Computed values

Calculations on tetragonal Ir4PdAuZn6 in No. 139 (+1% uniaxial strain along [001]) with HSE06 yield a computed band gap of 0.00 eV. Calculations on hexagonal BaCdOPo in No. 186 (+2.25% biaxial strain in the (10-10) plane) with DD-RSH-CAM (remark: doubtful: the k-mesh, or the interpolation on it, may be too coarse) yield a computed smallest direct gap of 1.286 eV.